{"formula": "tetragonal FePt₄", "sg": "I4/m, tetragonal", "xc": "r2SCAN", "net spin moment [Bohr magnetons per atom]": 1.0}
{"formula": "hexagonal Ba₃Co(CN)₃", "sg": "P6₃/m, hexagonal", "xc": "r2SCAN", "net spin moment [Bohr magnetons per atom]": 0.0}
{"formula": "Ga3Nb12BO36", "sg": "Cm", "xc": "r²SCANh", "net spin moment [Bohr magnetons per atom]": 0.0}
{"formula": "MnW7(P2O7)8", "sg": "P-1", "xc": "HSE06", "remark": "the magnetic order is undecided", "net spin moment [Bohr magnetons per atom]": 0.2}
{"formula": "hexagonal BaPd₂Zn₃", "sg": "P6/mmm, hexagonal", "xc": "r²SCAN+rVV10", "net spin moment [Bohr magnetons per atom]": 0.0}
{"formula": "BaAl2O4", "sg": "Pnma", "xc": "r2SCAN", "net spin moment [Bohr magnetons per atom]": 0.0}
{"formula": "orthorhombic RuSi₂", "sg": "Cmce, orthorhombic", "xc": "r²SCANh", "net spin moment [Bohr magnetons per atom]": 0.0}
{"formula": "orthorhombic Ca₃Ni₂Ge₃", "sg": "Cmcm, orthorhombic", "xc": "r2SCAN", "net spin moment [Bohr magnetons per atom]": 0.0}
{"formula": "orthorhombic Zr₃Mn₄Si₄", "sg": "Immm, orthorhombic", "xc": "r2SCAN", "net spin moment [Bohr magnetons per atom]": 0.0}
{"formula": "tetragonal Ta₅S₂", "sg": "I4/mmm, tetragonal", "xc": "rev-vdW-DF2", "net spin moment [Bohr magnetons per atom]": 0.0}
{"formula": "cubic Sc₃MgC", "sg": "Pm3̄m, cubic", "xc": "r2SCAN", "net spin moment [Bohr magnetons per atom]": 0.2}
{"formula": "tetragonal AcHgBi₂", "sg": "P4/nmm, tetragonal", "xc": "r²SCAN+rVV10", "net spin moment [Bohr magnetons per atom]": 0.0}
{"formula": "orthorhombic LaNiGa", "sg": "Pnma, orthorhombic", "xc": "r2SCAN", "net spin moment [Bohr magnetons per atom]": 0.0}
{"formula": "monoclinic ZnTiNb₂O₈", "sg": "P2, monoclinic", "xc": "r²SCAN+rVV10", "net spin moment [Bohr magnetons per atom]": 0.0}
{"formula": "Ca8BiMo15O32", "sg": "C2/m", "xc": "r²SCAN+U", "net spin moment [Bohr magnetons per atom]": 0.1}
{"formula": "orthorhombic Mg₃Ni₂Al₉", "sg": "Immm, orthorhombic", "xc": "r²SCAN+rVV10", "net spin moment [Bohr magnetons per atom]": 0.0}
{"formula": "orthorhombic Rh₅Ga₆", "sg": "Immm, orthorhombic", "xc": "r2SCAN", "net spin moment [Bohr magnetons per atom]": 0.0}
{"formula": "tetragonal MoGeSi", "sg": "I4mm, tetragonal", "xc": "r2SCAN", "net spin moment [Bohr magnetons per atom]": 0.0}
{"formula": "cubic GeSi₁₅F₆₄", "sg": "P4̄3m, cubic", "xc": "r2SCAN", "net spin moment [Bohr magnetons per atom]": 0.0}
{"formula": "Sr7CaMn4Fe4O24", "sg": "R3m", "xc": "r2SCAN", "net spin moment [Bohr magnetons per atom]": 0.6}
{"formula": "Bi16Sn15WO56", "sg": "P-1", "xc": "r2SCAN", "remark": "the magnetic order is undecided", "net spin moment [Bohr magnetons per atom]": 0.0}
{"formula": "monoclinic Pb₅HfTi₄O₁₅", "sg": "Cm, monoclinic", "xc": "r2SCAN", "net spin moment [Bohr magnetons per atom]": 0.0}
{"formula": "Zr3SnO8", "sg": "P-43m", "xc": "r2SCAN", "net spin moment [Bohr magnetons per atom]": 0.0}
{"formula": "MgRuO4", "sg": "P2/c", "xc": "r2SCAN", "net spin moment [Bohr magnetons per atom]": 0.0}